| crystal | symmetry | system | theory | result | experiment |
|---|---|---|---|---|---|
| Ge2SbGaTe5 | P3m1 | - | LAK | DOS within ~0.2 eV of EF 0.254 states/eV per atom | - |
| TaZrGaO6 | P4_2nm | at 7.5 GPa | GGA-PBE | direction-averaged hole mass mh (harmonic mean) 1.901 mₑ | - |
| Pb2ZrTiO6 | Amm2 | - | r²SCAN | formation energy per atom -2.62 eV per atom | - |
| BiCdLi | F-43m | on the lattice of LiMgBi | GGA-PBEsol | VRH shear modulus G 18.40 GPa; isotropic Young's modulus in the Voigt–Reuss–Hill (VRH) scheme 47.97 GPa; C11 58.02 GPa; C12 32.07 GPa; C44 23.25 GPa; VRH Poisson's ratio 0.304 | - |
| ordered Zr0.25Hf0.75O2 | Cmmm | - | GGA-PBEsol | computed lowest direct band-gap energy E_dir 3.761 eV | - |
| PbSiAsSb | R3m | - | rev-vdW-DF2 | lattice parameter along the a axis 4.127 Å; unit-cell parameter c 27.25 Å; volumetric mass density 5.354 g cm⁻³; mean NN distance 2.532 Å | - |
| shandite Sn2Co3S2 | - | spins alternating (0001) planes | GGA-PBE | volumetric mass density 7.202 g cm⁻³; mean NN distance 2.310 Å | Sn2Co3S2 (rhombohedral, R-3m): density = 7.29 g/cm³ (123 K, calculated from X-ray cell) |
| WNb | Pm-3m | - | PBE+SOC | DOS within ~0.2 eV of EF 0.591 states/eV per atom; average Fermi velocity 7.823 10⁵ m/s | - |
| bcc rubidium | - | - | GGA-PBEsol | lattice parameter along the a axis 5.573 Å; volumetric mass density 1.640 g cm⁻³; mean NN distance 4.826 Å | a = 5.62 Å (bcc), density = 1.53 g/cm³ (bc cubic, 293 K) |
| barium titanium sulfide | Amm2 | - | SCAN | formation energy per atom -1.90 eV per atom | - |
| VGaC2 | P3m1 | -0.75% uniaxial strain along [0001] | GGA-PBE | mean transverse strain ε_trans 0.172 % | - |
| ordered RuGe0.25Si0.75 | R3 | +1% biaxial strain in the (0001) plane | GGA-PBEsol | relative change in the (0001) interplanar spacing -0.648 % | - |